Simulation summary

[DFT-PBEsol] NaNbCl6, free-standing 2D crystal, under an in-plane biaxial strain of +1.5%: E_vac − E_VBM = 7.7 eV